Calculated properties

* COOH adsorbed on Ru(0001) precovered with 1.9 chd per nm², 1.59 nm² cell, chd: 1,3-cyclohexadiene: RPBE//rev-vdW-DF2 (remark: the same calculation in rev-vdW-DF2 missed its lab check on clean surfaces; the clean surface's cell may differ in width) ΔΔE_ads vs. clean surface (positive = weaker binding) 0.17 eV